Simulation summary

HSEsol gives W$_{2}$GeSiO$_{8}$ (space group C2/m) a computed band gap E$_{g}$ of 0.0 eV. MACE-MPA-0 (machine-learned potential) predicts that Co$_{4}$GePt (space group P$\bar{6}$m2) has an E$_{form}$ of 0.0 eV atom⁻¹.